Simulation summary

| Compound | Symmetry | System | lab value | Theory | Remark | Result |
|---|---|---|---|---|---|---|
| Al₃Zr₂ | No. 43 | tin atom occupying an aluminum lattice site (Sn_Al) (10-fold site), site fraction 1/18 | - | DFT-LDA | - | N(E) within ~0.4 eV of EF 0.548 states/eV per atom |
| Ti₅Ba₂O₉ | No. 123 | - | - | r2SCAN meta-GGA | - | N(E) within ~0.4 eV of EF 0.342 states/eV per atom |
| Au6Ag5Cu | Immm | - | - | HSE06 hybrid DFT | - | N(E) within ~0.4 eV of EF 0.230 states/eV per atom |
| Fe₁₁Si₅ | No. 221 | - | - | DFT (PBEsol) | - | N(E) within ~0.4 eV of EF 0.774 states/eV per atom; spin polarisation of the electronic states near the Fermi level 39.66 %; largest local magnetic moment (spin contribution) 2.562 μB |
| ZnCa₂SrN | No. 123 | - | - | HISS | - | N(E) within ~0.4 eV of EF 0.509 states/eV per atom |
| InTi₃ | No. 225 | neutral indium-on-titanium antisite (In_Ti) (next to 4 In and 4 Ti), 32 atoms/cell | - | r2SCAN meta-GGA | - | N(E) within ~0.4 eV of EF 0.833 states/eV per atom; spin polarisation of the electronic states near the Fermi level -17.02 %; largest local magnetic moment (spin contribution) 1.589 μB |
| ordered ScSe₀.₅S₀.₅ | No. 194 | - | - | HSE03 | - | N(E) within ~0.4 eV of EF 0.322 states/eV per atom |
| Ga₃AgAu₄La₂ | No. 21 | silicon atom occupying a gallium lattice site (Si_Ga) (4-fold site), site fraction 1/9 | - | r2SCAN meta-GGA | - | N(E) within ~0.4 eV of EF 0.501 states/eV per atom |
| A15 AlMo₃ | - | cobalt atom occupying a molybdenum lattice site (Co_Mo), with 8.33% cobalt | - | BLYP | - | N(E) within ~0.4 eV of EF 0.620 states/eV per atom |
| AgPt₂Sc | No. 139 | hafnium atom occupying a scandium lattice site (Hf_Sc), site fraction 1/8 | - | DFT (PBEsol) | - | N(E) within ~0.4 eV of EF 0.357 states/eV per atom |
| A15 Ta3Au | Pm-3n | Sb substituting for Au, 1 in 16 | - | SOGGA11 | - | N(E) within ~0.4 eV of EF 1.059 states/eV per atom |
| SrMg2PtGe | I4mm | Ag substituting for Mg, 1 in 10 | - | HISS | - | N(E) within ~0.4 eV of EF 0.323 states/eV per atom |
| In₄CuAg | No. 69 | - | - | r2SCAN meta-GGA | - | N(E) within ~0.4 eV of EF 0.344 states/eV per atom |
| Au3SnBi3 | R-3 | - | - | r2SCAN meta-GGA | - | N(E) within ~0.4 eV of EF 0.474 states/eV per atom; stiffness matrix element C11 58.37 GPa; stiffness matrix element C12 54.15 GPa; stiffness matrix element C13 39.03 GPa; stiffness matrix element C33 68.30 GPa; stiffness matrix element C44 3.63 GPa |
| TiTa5C3 | R3 | neutral Ta vacancy (site 2 of 3), 36-atom cell | - | TM | - | N(E) within ~0.4 eV of EF 0.523 states/eV per atom |
| Sc₃AsTe₃ | No. 11 | neutral arsenic vacancy defect (Vac_As), 28 atoms/cell | - | vdW-DF2 | - | N(E) within ~0.4 eV of EF 0.330 states/eV per atom |
| EuPtGe | P213 | - | - | HSE06 hybrid DFT | - | N(E) within ~0.4 eV of EF 0.233 states/eV per atom; spin polarisation of the electronic states near the Fermi level 13.39 %; largest local magnetic moment (spin contribution) 6.946 μB |
| Cu₄Ca₂Si₃P | No. 99 | - | - | r2SCAN meta-GGA | - | N(E) within ~0.4 eV of EF 0.246 states/eV per atom |
| SnRu₆Hf₅ | No. 71 | scandium atom occupying a hafnium lattice site (Sc_Hf) (site 2 of 3), with 20% scandium | - | HSE06 hybrid DFT | - | N(E) within ~0.4 eV of EF 0.240 states/eV per atom |
| hcp Ni | - | - | Ni (fcc, Fm-3m): ordered moment = 0.6 μB (for Ni, 0 K, neutron diffraction) | HSE06 hybrid DFT | - | N(E) within ~0.4 eV of EF 0.369 states/eV per atom; spin polarisation of the electronic states near the Fermi level -36.53 %; largest local magnetic moment (spin contribution) 0.959 μB |
| NiAs-type CuSn | - | - | - | DFT-LDA | - | N(E) within ~0.4 eV of EF 0.347 states/eV per atom |
| CoPdO₂ delafossite | - | tungsten atom occupying a cobalt lattice site (W_Co), with 14.3% tungsten | - | r2SCAN meta-GGA | - | N(E) within ~0.4 eV of EF 0.421 states/eV per atom |
| Ga₃CoSc | No. 221 | neutral cobalt vacancy defect (Vac_Co), 30 atoms/cell | - | DFT (PBEsol) | - | N(E) within ~0.4 eV of EF 0.469 states/eV per atom |
| TiWRu3Co3 | P-4m2 | Zr substituting for Ti, 1 in 4 | - | DFT (PBEsol) | - | N(E) within ~0.4 eV of EF 1.105 states/eV per atom |
| Co4Ni3 | P63/m | neutral Ni vacancy, 28-atom cell | - | SOGGA | - | N(E) within ~0.4 eV of EF 1.089 states/eV per atom; spin polarisation of the electronic states near the Fermi level -66.02 %; largest local magnetic moment (spin contribution) 1.720 μB |
| NiAg2CuO4 | P2/m | Mg substituting for Ni, 1 in 4 | - | r2SCAN meta-GGA | doubtful | N(E) within ~0.4 eV of EF 0.207 states/eV per atom; spin polarisation of the electronic states near the Fermi level -74.90 %; net spin magnetisation per cell 6 μB; largest local magnetic moment (spin contribution) 1.064 μB |
| NiZrGeAs | P4/nmm | Pt substituting for Ni, 1 in 8 | - | DFT (PBEsol) | - | N(E) within ~0.4 eV of EF 0.589 states/eV per atom; spin polarisation of the electronic states near the Fermi level -6.60 %; largest local magnetic moment (spin contribution) 0.162 μB |
| Ni₄MgP₂ | No. 136 | - | - | v2-sregTM | - | N(E) within ~0.4 eV of EF 0.537 states/eV per atom |
| Zn₃Ag₂Au₆ | No. 12 | mercury atom occupying a silver lattice site (Hg_Ag), site fraction 1/6 | - | r2SCAN+SOC | - | N(E) within ~0.4 eV of EF 0.241 states/eV per atom |
| InCu₆O₈ | No. 139 | - | - | DFT-LDA | - | N(E) within ~0.4 eV of EF 0.453 states/eV per atom |
| Ir₄La₃P₄ | No. 71 | - | - | SCAN+rVV10 | - | N(E) within ~0.4 eV of EF 0.337 states/eV per atom |
| MoTiSe₃Te | No. 156 | neutral tellurium-on-titanium antisite (Te_Ti), 24 atoms/cell | - | rVV10 | - | N(E) within ~0.4 eV of EF 0.337 states/eV per atom |